Simulation summary

| formula | symmetry | case | functional | substitutional energy [eV] |
|---|---|---|---|---|
| HfPd9Zn2 | P4/mmm | Pt substituting for Pd (site 2 of 4), 1 in 36 | DFT-PBEsol | -0.02 |